DFT results

compound	space group	system	functional	computed E_gap [eV]
trigonal Ga₃Al₃P₄As₂	P3m1, trigonal	-	SCAN	1.46
monoclinic Cd₂CaCs₂S₄	C2/m, monoclinic	+2.4% [100] uniaxial strain	HISS+SOC	3.46
cubic Cd₄Te₃Se	P-43m, cubic	-	DD-RSH-CAM	1.34
InAl3Sb4	Pmm2	+1.6% uniaxial strain along [100]	PBE0	2.04